According to DFT-r2SCAN, an O atom (bonded to 1 Ga and 3 Zn; to 1 Ga and 2 Zn without the defect; 2.63 Å from the defect) at an O vacancy holding one H (charge -1; as H on metal; the missing O was bonded to 1 In, 1 Ga and 1 Zn; nearest metals Zn at 2.2 Å, Ga at 2.2 Å, In at 2.5 Å, Ga at 2.8 Å and Zn at 3.1 Å) in amorphous multicomponent oxide with In, Ga and Zn cations in a mole ratio of 1:4:1 (remark: such values missed their lab check; a learned potential made the glass; it may ionize in a larger cell; metals trap two of the electrons, and in HSE06 such forms are almost never as stable as charge +1) has a ¹⁷O C_Q of -2.25 MHz and an electric field gradient asymmetry parameter of 0.22.